Relaxed structures from a DFT study of the reaction SiH3(NiPr2) → SiH3* + NiPr2* (dissociative adsorption) on bare monoclinic ZrO2(-111)

They can include metastable forms, forms that only their symmetry keeps from distorting, and reference structures, such as a clean host or a free molecule. Many lattices were held, and may come from another functional. Learned potentials proposed many of the starting structures, and made any amorphous part.

A slab (6 C, 17 H, 1 N, 72 O, 1 Si and 36 Zr atoms), relaxed in r2SCAN+rVV10 with the first 36 atoms held:
133
Lattice="11.9703 0 0 -4.9808 11.1149 0 0 0 27.5" pbc="T T F"
O 8.003 3.232 6
O 2.352 6.937 6
O -3.298 10.642 6
O 10.682 0.442 6.446
O 5.031 4.147 6.446
O -0.619 7.852 6.446
O 4.436 0.532 6.537
O -1.214 4.237 6.537
O 5.106 7.942 6.537
O 8.232 0.659 6.926
Zr 9.528 2.347 6.899
O 2.582 4.364 6.926
Zr 3.877 6.052 6.899
O -3.069 8.069 6.926
Zr -1.773 9.757 6.899
O 1.8 2.027 7.142
O 8.12 5.732 7.142
O 2.47 9.437 7.142
Zr 3.832 2.599 7.155
Zr -1.819 6.304 7.155
Zr 4.501 10.009 7.155
Zr 6.307 0.128 7.431
Zr 0.589 0.353 7.428
Zr 0.657 3.833 7.431
Zr 6.909 4.058 7.428
Zr 6.976 7.538 7.431
Zr 1.258 7.763 7.428
O 5.876 2.143 7.948
O 0.226 5.848 7.948
O 6.546 9.553 7.948
O -0.562 2.257 8.149
O 5.758 5.962 8.149
O 0.108 9.667 8.149
O 8.593 3.098 8.498
O 2.943 6.803 8.498
O -2.708 10.508 8.498
O 3.776 2.942 9.138
O -1.883 6.672 9.141
O 4.445 10.364 9.141
O 6.693 0.211 9.52
O 1.041 3.923 9.507
O 7.368 7.623 9.519
O 0.235 0.298 9.738
O 6.566 4.007 9.739
O 0.918 7.727 9.743
Zr -0.118 5.781 10.033
Zr 5.543 2.06 10.052
Zr 6.234 9.474 10.064
O -1.405 4.176 10.188
O 4.93 7.876 10.2
O 4.253 0.467 10.251
Zr -0.277 2.293 10.278
Zr 6.048 5.997 10.291
Zr 0.38 9.72 10.343
Zr 8.614 3.608 10.521
Zr 2.976 7.301 10.49
Zr -2.704 10.988 10.524
O 9.74 1.72 10.609
O 4.089 5.427 10.59
O -1.562 9.134 10.589
Zr 2.797 3.833 10.743
Zr 8.459 0.132 10.753
Zr -2.872 7.561 10.803
O 1.778 1.886 11.058
O 8.099 5.596 11.084
O 2.46 9.291 11.089
O 7.292 1.97 11.312
O 1.654 5.7 11.285
O -3.993 9.397 11.322
O -1.096 6.639 11.644
O 4.583 2.96 11.659
O 5.212 10.32 11.667
O -0.246 2.832 12.28
O 6.058 6.483 12.324
O 0.459 10.178 12.393
O 3.277 7.371 12.639
O 8.881 3.631 12.655
O -2.38 11.082 12.679
O 2.474 3.769 12.829
O 8.118 0.036 12.87
O -3.234 7.443 12.908
Zr 1.418 1.863 13.325
Zr 2.164 9.178 13.26
Zr 7.675 2.035 13.397
Zr 7.77 5.528 13.375
Zr 2.066 5.768 13.369
O 0.208 0.18 13.526
Zr 4.528 3.313 13.635
Zr -1.094 6.95 13.603
Zr -3.528 9.496 13.574
Zr 5.207 10.714 13.638
O 6.552 3.84 13.696
O 0.972 7.57 13.75
O 0.151 5.215 13.842
O -1.457 8.945 13.811
O 5.743 1.482 13.936
Zr -1.201 3.549 13.887
Zr 5.171 7.263 13.927
O 6.448 8.958 13.952
Zr -0.707 10.994 13.972
O 9.603 1.664 14.228
O 3.306 1.81 14.302
O 3.919 5.369 14.268
O -2.326 5.411 14.362
O 3.954 9.165 14.375
O 0.333 2.684 14.782
O 6.66 6.343 14.824
O 1.075 10.087 14.983
H 1.362 0.967 15.511
H 8.429 7.809 15.529
N -2.477 10.374 15.582
H 7.828 0.686 15.776
H -1.194 8.783 15.949
Si 1.776 10.867 16.239
C 1.718 0.3 16.29
H 6.848 10.266 16.285
C -2.072 9.212 16.441
C -3.128 8.104 16.504
H 5.744 0.578 16.942
H 3.475 1.457 16.858
H -2.701 7.183 16.92
C -4.564 10.941 16.945
H 7.982 8.377 17.117
H -0.207 0.701 17.152
C 2.475 1.24 17.238
H 2.386 9.914 17.197
H 1.928 2.187 17.282
C -1.597 9.534 17.858
H -0.832 10.312 17.866
H -4.403 10.417 17.891
H 2.564 0.857 18.255
H -1.159 8.627 18.286
H -2.409 9.845 18.518

A slab (6 C, 17 H, 1 N, 72 O, 1 Si and 36 Zr atoms), relaxed in r2SCAN+rVV10 with the first 36 atoms held:
133
Lattice="11.9703 0 0 -4.9808 11.1149 0 0 0 27.5" pbc="T T F"
O 8.003 3.232 6
O 2.352 6.937 6
O -3.298 10.642 6
O 10.682 0.442 6.446
O 5.031 4.147 6.446
O -0.619 7.852 6.446
O 4.436 0.532 6.537
O -1.214 4.237 6.537
O 5.106 7.942 6.537
O 8.232 0.659 6.926
Zr 9.528 2.347 6.899
O 2.582 4.364 6.926
Zr 3.877 6.052 6.899
O -3.069 8.069 6.926
Zr -1.773 9.757 6.899
O 1.8 2.027 7.142
O 8.12 5.732 7.142
O 2.47 9.437 7.142
Zr 3.832 2.599 7.155
Zr -1.819 6.304 7.155
Zr 4.501 10.009 7.155
Zr 6.307 0.128 7.431
Zr 0.589 0.353 7.428
Zr 0.657 3.833 7.431
Zr 6.909 4.058 7.428
Zr 6.976 7.538 7.431
Zr 1.258 7.763 7.428
O 5.876 2.143 7.948
O 0.226 5.848 7.948
O 6.546 9.553 7.948
O -0.562 2.257 8.149
O 5.758 5.962 8.149
O 0.108 9.667 8.149
O 8.593 3.098 8.498
O 2.943 6.803 8.498
O -2.708 10.508 8.498
O 3.764 2.922 9.136
O -1.881 6.654 9.14
O 4.447 10.363 9.146
O 6.689 0.208 9.526
O 1.037 3.914 9.504
O 7.359 7.627 9.518
O 0.244 0.296 9.741
O 6.561 4.004 9.73
O 0.914 7.72 9.744
Zr -0.117 5.773 10.047
Zr 5.549 2.068 10.058
Zr 6.206 9.485 10.063
O -1.399 4.177 10.217
O 4.925 7.88 10.22
O 4.265 0.464 10.286
Zr -0.272 2.287 10.284
Zr 6.041 5.99 10.283
Zr 0.385 9.708 10.345
Zr 8.612 3.6 10.518
Zr 2.965 7.294 10.488
Zr -2.682 11.001 10.528
O 9.749 1.722 10.594
O 4.074 5.432 10.557
O -1.579 9.13 10.583
Zr 2.794 3.832 10.744
Zr 8.464 0.14 10.769
Zr -2.859 7.53 10.762
O 1.781 1.878 11.075
O 8.098 5.586 11.066
O 2.467 9.298 11.074
O 7.314 1.979 11.294
O 1.634 5.675 11.287
O -4.003 9.391 11.316
O 4.57 3.02 11.625
O -1.074 6.672 11.668
O 5.239 10.355 11.696
O -0.25 2.799 12.302
O 6.053 6.445 12.317
O 0.385 10.027 12.413
O 3.219 7.312 12.613
O 8.874 3.633 12.669
O -2.38 11.046 12.712
O 2.458 3.759 12.842
O 8.111 0.028 12.868
O -3.21 7.431 12.854
Zr 2.165 9.15 13.252
Zr 1.402 1.829 13.359
Zr 7.686 2.046 13.415
Zr 7.752 5.513 13.383
Zr 2.013 5.757 13.376
Zr -3.624 9.449 13.398
O 5.66 1.458 13.561
Zr 4.484 3.304 13.621
O 0.211 0.15 13.667
O 6.54 3.816 13.714
Zr -1.146 6.998 13.651
Zr 5.154 10.692 13.709
O 0.919 7.575 13.793
Zr -1.198 3.537 13.902
O 0.098 5.234 13.856
Zr 5.136 7.213 13.913
O 6.444 8.926 13.942
Zr -0.572 11.049 14.006
O 9.625 1.674 14.199
O 3.274 1.786 14.333
O 3.887 5.375 14.269
O -1.747 9.004 14.259
O 3.996 9.037 14.272
O -2.343 5.445 14.365
O 0.342 2.673 14.805
O 6.663 6.336 14.819
O 1.3 10.159 14.874
H 7.095 1.562 15.617
H 5.542 2.743 15.568
H 3.354 10.905 15.699
Si 6.848 0.109 16.059
H -0.623 9.508 16.061
H -2.711 10.951 16.192
N 4.901 0.385 16.335
C 5.054 2.896 16.531
H 4.324 3.71 16.486
H 3.341 1.681 16.84
C -0.743 10.248 16.858
C 4.412 1.604 17.049
C -2.254 10.412 17.034
H -2.717 9.423 17.089
H 5.878 3.238 17.164
H 2.132 11.097 17.523
H 0.898 9.216 17.866
H -2.525 10.96 17.939
C -0.118 9.553 18.077
H -0.718 8.665 18.301
C 4.591 1.593 18.572
H 5.632 1.408 18.845
H 4.309 2.576 18.963
H -0.084 10.171 18.973
H 3.964 0.856 19.071

A slab (6 C, 17 H, 1 N, 72 O, 1 Si and 36 Zr atoms), relaxed in r2SCAN+rVV10 with the first 36 atoms held:
133
Lattice="11.9703 0 0 -4.9808 11.1149 0 0 0 27.5" pbc="T T F"
O 8.003 3.232 6
O 2.352 6.937 6
O -3.298 10.642 6
O 10.682 0.442 6.446
O 5.031 4.147 6.446
O -0.619 7.852 6.446
O 4.436 0.532 6.537
O -1.214 4.237 6.537
O 5.106 7.942 6.537
O 8.232 0.659 6.926
Zr 9.528 2.347 6.899
O 2.582 4.364 6.926
Zr 3.877 6.052 6.899
O -3.069 8.069 6.926
Zr -1.773 9.757 6.899
O 1.8 2.027 7.142
O 8.12 5.732 7.142
O 2.47 9.437 7.142
Zr 3.832 2.599 7.155
Zr -1.819 6.304 7.155
Zr 4.501 10.009 7.155
Zr 6.307 0.128 7.431
Zr 0.589 0.353 7.428
Zr 0.657 3.833 7.431
Zr 6.909 4.058 7.428
Zr 6.976 7.538 7.431
Zr 1.258 7.763 7.428
O 5.876 2.143 7.948
O 0.226 5.848 7.948
O 6.546 9.553 7.948
O -0.562 2.257 8.149
O 5.758 5.962 8.149
O 0.108 9.667 8.149
O 8.593 3.098 8.498
O 2.943 6.803 8.498
O -2.708 10.508 8.498
O 3.771 2.949 9.137
O -1.879 6.651 9.142
O 4.445 10.364 9.141
O 6.692 0.212 9.514
O 1.037 3.919 9.511
O 7.362 7.622 9.515
O 0.243 0.299 9.739
O 6.561 4.006 9.736
O 0.913 7.712 9.738
Zr 5.543 2.068 10.055
Zr -0.114 5.771 10.052
Zr 6.212 9.479 10.051
O 4.256 0.469 10.228
O -1.401 4.174 10.223
O 4.923 7.882 10.212
Zr -0.276 2.288 10.291
Zr 6.039 5.993 10.292
Zr 0.393 9.698 10.294
Zr 8.61 3.596 10.525
Zr 2.966 7.313 10.516
Zr -2.683 11.011 10.52
O 9.741 1.719 10.602
O 4.082 5.433 10.596
O -1.57 9.126 10.588
Zr 8.448 0.129 10.766
Zr 2.794 3.832 10.755
Zr -2.854 7.531 10.764
O 1.78 1.888 11.073
O 8.094 5.586 11.082
O 2.451 9.305 11.076
O 7.299 1.976 11.301
O 1.643 5.684 11.299
O -4.004 9.385 11.305
O 4.559 2.972 11.651
O -1.081 6.657 11.675
O 5.238 10.356 11.673
O -0.251 2.783 12.318
O 6.055 6.482 12.321
O 0.392 10.135 12.325
O 8.891 3.624 12.679
O 3.241 7.352 12.658
O -2.394 11.045 12.668
O 8.11 0.046 12.872
O 2.463 3.754 12.861
O -3.194 7.447 12.865
Zr 1.43 1.835 13.384
Zr 7.686 2.054 13.419
Zr 7.742 5.532 13.39
Zr 2.025 5.772 13.38
Zr 2.106 9.24 13.377
Zr -3.612 9.464 13.387
Zr 4.496 3.291 13.641
O 0.234 0.153 13.689
O 5.708 1.51 13.728
O 6.534 3.853 13.683
Zr -1.147 6.994 13.661
O 0.894 7.568 13.72
Zr 5.188 10.702 13.657
Zr -1.189 3.537 13.913
O 0.1 5.23 13.877
Zr 5.124 7.248 13.914
O 6.433 8.931 13.893
Zr -0.521 10.963 13.909
O 9.61 1.634 14.252
O 3.885 5.382 14.283
O -1.752 9.046 14.289
O 3.298 1.757 14.378
O -2.348 5.444 14.374
O 3.98 9.152 14.374
O 0.347 2.667 14.82
O 6.643 6.353 14.823
O 1.028 10.104 14.813
H 7.378 1.959 15.691
H 5.6 3.415 15.924
H 3.139 0.101 16.343
C 5.201 3.596 16.931
H 4.485 4.418 16.868
Si 7.081 1.281 17.004
H 3.611 2.188 17.008
H 0.414 10.248 17.015
H 2.681 11.04 16.958
N 5.404 1.171 17.328
C -1.602 10.819 17.338
H -1.893 9.767 17.362
C 4.556 2.357 17.542
H 6.055 3.95 17.518
C -0.119 10.947 17.668
H 2.745 0.248 18.044
H 7.846 2.132 17.955
C 4.238 2.636 19.011
H 3.682 3.574 19.1
C 0.159 10.521 19.112
H -0.151 9.482 19.261
H 1.228 10.584 19.332
H 3.627 1.849 19.457
H 5.161 2.726 19.592
H 4.608 0.024 19.838

A slab (6 C, 17 H, 1 N, 72 O, 1 Si and 36 Zr atoms), relaxed in r2SCAN+rVV10 with the first 36 atoms held:
133
Lattice="11.9703 0 0 -4.9808 11.1149 0 0 0 27.5" pbc="T T F"
O 8.003 3.232 6
O 2.352 6.937 6
O -3.298 10.642 6
O 10.682 0.442 6.446
O 5.031 4.147 6.446
O -0.619 7.852 6.446
O 4.436 0.532 6.537
O -1.214 4.237 6.537
O 5.106 7.942 6.537
O 8.232 0.659 6.926
Zr 9.528 2.347 6.899
O 2.582 4.364 6.926
Zr 3.877 6.052 6.899
O -3.069 8.069 6.926
Zr -1.773 9.757 6.899
O 1.8 2.027 7.142
O 8.12 5.732 7.142
O 2.47 9.437 7.142
Zr 3.832 2.599 7.155
Zr -1.819 6.304 7.155
Zr 4.501 10.009 7.155
Zr 6.307 0.128 7.431
Zr 0.589 0.353 7.428
Zr 0.657 3.833 7.431
Zr 6.909 4.058 7.428
Zr 6.976 7.538 7.431
Zr 1.258 7.763 7.428
O 5.876 2.143 7.948
O 0.226 5.848 7.948
O 6.546 9.553 7.948
O -0.562 2.257 8.149
O 5.758 5.962 8.149
O 0.108 9.667 8.149
O 8.593 3.098 8.498
O 2.943 6.803 8.498
O -2.708 10.508 8.498
O 3.764 2.934 9.136
O -1.88 6.65 9.146
O 4.441 10.358 9.143
O 6.688 0.197 9.516
O 1.034 3.921 9.507
O 7.361 7.619 9.519
O 0.244 0.298 9.736
O 6.564 4.009 9.733
O 0.915 7.714 9.736
Zr 5.551 2.067 10.059
Zr -0.121 5.769 10.053
Zr 6.207 9.482 10.057
O -1.406 4.178 10.228
O 4.927 7.879 10.232
O 4.264 0.467 10.274
Zr -0.272 2.291 10.285
Zr 6.042 5.99 10.293
Zr 0.384 9.695 10.303
Zr 8.602 3.588 10.537
Zr 2.967 7.296 10.496
Zr -2.689 11.006 10.513
O 9.75 1.723 10.6
O 4.072 5.439 10.563
O -1.58 9.126 10.566
Zr 8.457 0.145 10.768
Zr 2.793 3.836 10.751
Zr -2.857 7.526 10.772
O 1.782 1.884 11.072
O 8.097 5.585 11.09
O 2.45 9.296 11.087
O 7.304 1.969 11.282
O 1.64 5.682 11.3
O -4.003 9.383 11.311
O 4.573 3.036 11.628
O -1.068 6.676 11.683
O 5.243 10.361 11.673
O -0.235 2.825 12.298
O 6.042 6.419 12.339
O 0.359 10.024 12.369
O 3.231 7.341 12.637
O 8.849 3.624 12.699
O -2.377 11.034 12.661
O 8.108 0.017 12.861
O 2.467 3.755 12.859
O -3.193 7.441 12.876
Zr 2.167 9.176 13.28
Zr 1.409 1.849 13.38
Zr 7.741 5.495 13.402
Zr 2.025 5.766 13.39
Zr -3.625 9.449 13.396
O 5.625 1.452 13.509
Zr 7.659 2.003 13.482
O 0.24 0.151 13.639
Zr 4.501 3.266 13.624
Zr -1.137 7.002 13.671
Zr 5.19 10.707 13.673
O 6.528 3.797 13.813
O 0.919 7.586 13.778
Zr -1.207 3.545 13.886
O 0.101 5.243 13.866
Zr 5.132 7.215 13.935
O 6.435 8.924 13.905
Zr -0.597 10.989 13.865
O 9.674 1.637 14.155
O 3.889 5.384 14.277
O -1.747 9.069 14.302
O 3.971 9.108 14.328
O 3.282 1.745 14.359
O -2.339 5.448 14.364
O 0.326 2.67 14.807
O 6.663 6.354 14.829
O 1.15 10.191 14.843
H 7.312 1.142 15.301
H 5.102 10.283 16.101
H 5.359 1.017 16.23
H 11.049 0.688 16.335
Si 1.448 11.045 16.295
H 8.821 1.444 16.369
C 10.324 -0.001 16.783
H 3.637 8.382 16.863
C 9.035 0.742 17.175
H 0.647 10.107 17.152
H 1.923 8.307 17.305
N 2.889 10.972 17.258
H 5.836 10.634 17.635
C 2.929 8.498 17.689
H 10.109 2.238 18.31
C 3.036 9.904 18.282
C 9.259 1.561 18.445
H 3.153 7.744 18.45
H 8.373 2.157 18.677
H 4.061 9.998 18.656
H 1.074 9.917 19.224
H 9.481 0.926 19.308
C 2.119 10.081 19.492
H 2.213 11.09 19.9
H 2.389 9.367 20.276

A slab (6 C, 17 H, 1 N, 72 O, 1 Si and 36 Zr atoms), relaxed in r2SCAN+rVV10 with the first 36 atoms held:
133
Lattice="11.9703 0 0 -4.9808 11.1149 0 0 0 27.5" pbc="T T F"
O 8.003 3.232 6
O 2.352 6.937 6
O -3.298 10.642 6
O 10.682 0.442 6.446
O 5.031 4.147 6.446
O -0.619 7.852 6.446
O 4.436 0.532 6.537
O -1.214 4.237 6.537
O 5.106 7.942 6.537
O 8.232 0.659 6.926
Zr 9.528 2.347 6.899
O 2.582 4.364 6.926
Zr 3.877 6.052 6.899
O -3.069 8.069 6.926
Zr -1.773 9.757 6.899
O 1.8 2.027 7.142
O 8.12 5.732 7.142
O 2.47 9.437 7.142
Zr 3.832 2.599 7.155
Zr -1.819 6.304 7.155
Zr 4.501 10.009 7.155
Zr 6.307 0.128 7.431
Zr 0.589 0.353 7.428
Zr 0.657 3.833 7.431
Zr 6.909 4.058 7.428
Zr 6.976 7.538 7.431
Zr 1.258 7.763 7.428
O 5.876 2.143 7.948
O 0.226 5.848 7.948
O 6.546 9.553 7.948
O -0.562 2.257 8.149
O 5.758 5.962 8.149
O 0.108 9.667 8.149
O 8.593 3.098 8.498
O 2.943 6.803 8.498
O -2.708 10.508 8.498
O 3.785 2.957 9.134
O -1.874 6.686 9.137
O 4.452 10.38 9.136
O 6.693 0.22 9.517
O 1.044 3.916 9.503
O 7.374 7.631 9.517
O 0.242 0.3 9.74
O 6.569 4.015 9.737
O 0.912 7.725 9.743
Zr 5.551 2.071 10.049
Zr -0.118 5.789 10.059
Zr 6.218 9.476 10.051
O 4.247 0.478 10.206
O -1.406 4.175 10.153
O 4.923 7.882 10.171
Zr -0.275 2.3 10.279
Zr 6.052 6.008 10.292
Zr 0.39 9.718 10.333
Zr 8.626 3.622 10.516
Zr 2.972 7.311 10.5
Zr -2.685 11.016 10.514
O 9.753 1.725 10.634
O 4.106 5.432 10.61
O -1.556 9.147 10.644
Zr 8.456 0.135 10.748
Zr 2.804 3.838 10.731
Zr -2.833 7.529 10.786
O 1.778 1.895 11.056
O 8.099 5.603 11.083
O 2.462 9.305 11.059
O 7.308 1.988 11.292
O 1.672 5.675 11.255
O -3.999 9.395 11.317
O 4.577 2.95 11.663
O -1.126 6.595 11.668
O 5.2 10.309 11.666
O -0.224 2.911 12.284
O 6.096 6.559 12.314
O 0.469 10.28 12.352
O 3.312 7.37 12.642
O 8.92 3.653 12.656
O -2.383 11.096 12.692
O 2.473 3.78 12.825
O 8.109 0.051 12.862
O -3.183 7.482 12.901
O 0.9 7.566 13.238
Zr 1.417 1.88 13.325
Zr 2.037 5.772 13.331
Zr 2.138 9.192 13.266
Zr 7.693 2.075 13.362
Zr 7.783 5.564 13.385
Zr -3.629 9.496 13.388
O 0.174 0.21 13.463
Zr 4.526 3.342 13.636
O 6.555 3.877 13.648
Zr 5.166 10.732 13.64
Zr -1.102 7.042 13.716
O 5.78 1.512 13.914
Zr -1.175 3.593 13.904
Zr 5.154 7.272 13.921
Zr -0.61 11.051 13.949
O 0.165 5.268 13.953
O 6.443 8.997 13.984
O 3.928 5.38 14.243
O -1.696 9.107 14.188
O 9.554 1.669 14.265
O 3.296 1.823 14.311
O -2.317 5.449 14.363
O 3.958 9.16 14.352
O 0.323 2.638 14.79
O 6.672 6.367 14.815
O 0.882 9.701 14.859
H -0.059 7.587 15.436
H -3.228 11.025 15.374
H 6.188 0.653 16.013
Si -0.101 9.042 16.159
H 4.363 2.458 16.302
H -3.154 9.5 16.341
C -3.149 10.592 16.381
N -0.633 10.867 16.374
C 5.482 0.654 16.844
H -1.379 8.557 16.776
H -4.047 10.934 16.902
H 2.926 1.128 17.044
C 3.065 0.043 17.085
C 5.059 2.106 17.068
H 5.949 2.742 17.058
H 0.911 8.693 17.186
H 1.872 10.386 17.835
H 4.572 2.252 18.037
C 6.287 0.174 18.058
H 7.003 0.959 18.323
C -1.937 10.745 18.56
H -1.656 9.697 18.684
H 0.69 11.092 18.934
H -2.943 10.88 18.966
H 3.716 0.245 19.159

A slab (6 C, 17 H, 1 N, 72 O, 1 Si and 36 Zr atoms), relaxed in r2SCAN+rVV10 with the first 36 atoms held:
133
Lattice="11.9703 0 0 -4.9808 11.1149 0 0 0 27.5" pbc="T T F"
O 8.003 3.232 6
O 2.352 6.937 6
O -3.298 10.642 6
O 10.682 0.442 6.446
O 5.031 4.147 6.446
O -0.619 7.852 6.446
O 4.436 0.532 6.537
O -1.214 4.237 6.537
O 5.106 7.942 6.537
O 8.232 0.659 6.926
Zr 9.528 2.347 6.899
O 2.582 4.364 6.926
Zr 3.877 6.052 6.899
O -3.069 8.069 6.926
Zr -1.773 9.757 6.899
O 1.8 2.027 7.142
O 8.12 5.732 7.142
O 2.47 9.437 7.142
Zr 3.832 2.599 7.155
Zr -1.819 6.304 7.155
Zr 4.501 10.009 7.155
Zr 6.307 0.128 7.431
Zr 0.589 0.353 7.428
Zr 0.657 3.833 7.431
Zr 6.909 4.058 7.428
Zr 6.976 7.538 7.431
Zr 1.258 7.763 7.428
O 5.876 2.143 7.948
O 0.226 5.848 7.948
O 6.546 9.553 7.948
O -0.562 2.257 8.149
O 5.758 5.962 8.149
O 0.108 9.667 8.149
O 8.593 3.098 8.498
O 2.943 6.803 8.498
O -2.708 10.508 8.498
O 3.765 2.925 9.141
O -1.88 6.654 9.139
O 4.447 10.36 9.139
O 6.686 0.212 9.524
O 1.039 3.916 9.51
O 7.36 7.627 9.514
O 0.243 0.299 9.734
O 6.557 4.004 9.73
O 0.915 7.72 9.744
Zr 5.542 2.069 10.051
Zr -0.113 5.778 10.05
Zr 6.212 9.481 10.053
O -1.399 4.179 10.212
O 4.926 7.877 10.219
O 4.264 0.463 10.285
Zr -0.276 2.288 10.288
Zr 6.039 5.993 10.292
Zr 0.388 9.706 10.35
Zr 8.613 3.61 10.515
Zr 2.967 7.295 10.497
Zr -2.686 11.006 10.526
O 9.737 1.726 10.591
O 4.077 5.422 10.575
O -1.576 9.133 10.587
Zr 8.46 0.135 10.756
Zr 2.79 3.826 10.757
Zr -2.856 7.534 10.759
O 1.774 1.88 11.077
O 8.088 5.591 11.062
O 2.478 9.295 11.069
O 7.297 1.982 11.295
O 1.639 5.684 11.293
O -4 9.394 11.309
O 4.574 2.974 11.66
O -1.078 6.672 11.666
O 5.247 10.368 11.667
O -0.272 2.779 12.312
O 6.035 6.451 12.328
O 0.413 10.034 12.408
O 3.224 7.333 12.641
O 8.886 3.639 12.657
O -2.395 11.05 12.709
O 8.11 0.043 12.848
O 2.446 3.759 12.84
O -3.225 7.427 12.841
Zr 2.147 9.168 13.275
Zr 1.402 1.842 13.382
Zr 7.669 2.051 13.375
Zr 7.745 5.529 13.384
Zr 2.015 5.755 13.382
Zr -3.615 9.444 13.393
Zr 4.504 3.313 13.642
O 0.22 0.149 13.664
O 6.542 3.847 13.705
Zr -1.15 7.003 13.656
Zr 5.185 10.706 13.663
O 0.096 5.216 13.849
O 0.922 7.56 13.788
O 5.735 1.499 13.861
Zr -1.212 3.551 13.906
Zr 5.131 7.232 13.934
O 6.432 8.922 13.893
Zr -0.63 11.042 14.006
O -1.741 8.976 14.208
O 9.535 1.666 14.271
O 3.283 1.813 14.324
O 3.895 5.354 14.265
O 3.987 9.129 14.274
O -2.348 5.449 14.367
O 0.304 2.656 14.817
O 6.663 6.361 14.824
O 1.245 10.112 14.93
H -0.981 10.869 15.845
H 5.364 9.877 16.014
H 3.454 7.446 16.161
H 8.504 0.533 16.302
H 10.846 0.441 16.44
Si 1.352 10.247 16.581
C 5.326 10.662 16.777
H 6.069 0.555 16.903
H 5.015 7.956 16.876
C 3.992 7.633 17.097
C 3.885 11.033 17.14
H 0.452 9.266 17.226
N 2.921 9.921 17.229
H 4.061 6.681 17.633
H 5.883 10.263 17.628
C 3.211 8.665 17.927
H 9.445 1.751 18.135
H 2.227 8.21 18.103
C 8.87 0.846 18.36
H 7.851 1.14 18.621
H 9.328 0.371 19.23
H 4.871 9.226 19.238
C 3.852 8.838 19.303
H 3.905 7.87 19.808
H 3.263 9.516 19.923

A slab (6 C, 17 H, 1 N, 72 O, 1 Si and 36 Zr atoms), relaxed in r2SCAN+rVV10 with the first 36 atoms held:
133
Lattice="11.9703 0 0 -4.9808 11.1149 0 0 0 27.5" pbc="T T F"
O 8.003 3.232 6
O 2.352 6.937 6
O -3.298 10.642 6
O 10.682 0.442 6.446
O 5.032 4.147 6.446
O -0.619 7.852 6.446
O 4.436 0.532 6.537
O -1.214 4.237 6.537
O 5.106 7.942 6.537
O 8.232 0.659 6.926
Zr 9.528 2.347 6.899
O 2.582 4.364 6.926
Zr 3.877 6.052 6.899
O -3.069 8.069 6.926
Zr -1.773 9.757 6.899
O 1.8 2.027 7.142
O 8.12 5.732 7.142
O 2.47 9.437 7.142
Zr 3.832 2.599 7.155
Zr -1.819 6.304 7.155
Zr 4.501 10.009 7.155
Zr 6.307 0.128 7.431
Zr 0.589 0.353 7.428
Zr 0.657 3.833 7.431
Zr 6.909 4.058 7.428
Zr 6.976 7.538 7.431
Zr 1.258 7.762 7.428
O 5.876 2.143 7.948
O 0.226 5.848 7.948
O 6.546 9.553 7.948
O -0.562 2.257 8.149
O 5.758 5.962 8.149
O 0.108 9.667 8.149
O 8.593 3.098 8.498
O 2.943 6.803 8.498
O -2.708 10.508 8.498
O 3.776 2.954 9.14
O -1.871 6.677 9.134
O 4.453 10.379 9.132
O 6.691 0.22 9.52
O 1.048 3.923 9.507
O 7.366 7.628 9.514
O 0.245 0.308 9.737
O 6.561 4.01 9.735
O 0.913 7.719 9.754
Zr 6.214 9.48 10.045
Zr 5.545 2.074 10.05
Zr -0.106 5.781 10.053
O 4.251 0.474 10.216
O -1.403 4.175 10.16
O 4.922 7.88 10.186
Zr -0.274 2.303 10.284
Zr 6.046 6.002 10.292
Zr 0.387 9.72 10.353
Zr 8.623 3.62 10.516
Zr 2.97 7.294 10.5
Zr -2.68 11.023 10.518
O 9.754 1.729 10.628
O 4.094 5.429 10.596
O -1.56 9.139 10.634
Zr 8.458 0.145 10.739
Zr 2.797 3.839 10.757
Zr -2.848 7.53 10.76
O 1.777 1.9 11.068
O 8.093 5.596 11.066
O 2.477 9.3 11.056
O 7.303 1.989 11.293
O 1.658 5.677 11.296
O -3.995 9.403 11.294
O 4.569 2.955 11.669
O -1.135 6.583 11.657
O 5.216 10.327 11.65
O -0.225 2.905 12.294
O 6.076 6.52 12.318
O 0.456 10.233 12.37
O 3.298 7.356 12.649
O 8.908 3.647 12.656
O -2.368 11.105 12.697
O 8.123 0.051 12.843
O 2.47 3.781 12.86
O -3.212 7.457 12.859
Zr 2.208 9.179 13.234
Zr 1.432 1.876 13.345
O 0.866 7.602 13.326
Zr 7.685 2.062 13.37
Zr 7.775 5.548 13.378
Zr 2.036 5.787 13.396
Zr -3.615 9.488 13.353
O 0.197 0.207 13.474
Zr 4.523 3.32 13.647
Zr -1.12 7.03 13.642
Zr 5.192 10.74 13.625
O 6.551 3.861 13.675
O 5.764 1.499 13.898
Zr -1.179 3.581 13.911
Zr 5.163 7.264 13.93
O 6.468 8.981 13.944
O 0.155 5.28 13.988
Zr -0.597 11.001 14.015
O -1.673 9.053 14.067
O 9.559 1.671 14.261
O -2.326 5.448 14.35
O 3.94 5.371 14.254
O 4.024 9.171 14.31
O 3.31 1.794 14.362
O 0.324 2.637 14.8
O 6.688 6.373 14.819
O 1.142 9.964 14.842
H -3.139 10.966 15.468
H 1.874 7.936 15.722
H -0.32 7.843 15.881
Si 0.711 8.95 16.116
H 5.966 1.495 16.198
H -4.111 9.664 16.231
H -2.016 8.721 16.255
N -0.749 10.331 16.388
C -3.295 10.383 16.387
H 3.39 1.821 16.758
C -2.014 9.658 16.812
H 6.837 0.126 16.898
H 1.324 0.008 17.105
C 6.042 0.851 17.078
C 4.697 0.209 17.413
H 1.173 9.083 17.529
C 3.688 1.326 17.686
H 6.345 1.471 17.926
H 2.785 0.969 18.182
H 4.142 2.072 18.344
C -2.083 9.245 18.282
H -0.127 10.768 18.349
H -2.961 8.609 18.427
H -1.203 8.665 18.569
H -2.174 10.092 18.966
